Simulation summary

* C54 TiGe2 (Fddd), +1% biaxial strain in the (010) plane: mBEEF DOS near EF (about ±0.2 eV) 0.358 states/eV per atom
* Ti₃B₂O (C2/m, #12): DFT-PBEsol volume 11 Å^3/atom
* NbMoW₄CN₅ (Pm, #6): DFT-PBEsol DOS near EF (about ±0.4 eV) 0.425 states/eV per atom
* gallium phosphide (GaP) (R-3m, #166), under +3% shear between [11-20] and [1-100]: DFT (LDA) elastic strain energy 3.195 meV atom⁻¹, shear stress 1.727 GPa